According to rev-vdW-DF2, Ru(Me-amd)2(CO) adsorbed on Ru(10-11) (Me-amd: N,N'-dimethylacetamidinate) has a net Bader charge on the adsorbate of -0.90 e, a work function change on adsorption (one adsorbate per 1.59 nm²) of -1.35 eV and a highest harmonic wavenumber of the adsorbate of 3058 cm-1.
At the r²SCAN+rVV10 level, SiH3(NMe2) adsorbed on α-cristobalite SiO2(101) with 4.9 single silanols per nm² (molecular adsorbate, areal density 0.61 nm⁻²) shows a net Bader charge on the adsorbate of 0.09 e and a vacuum level shift on adsorption of -0.40 eV.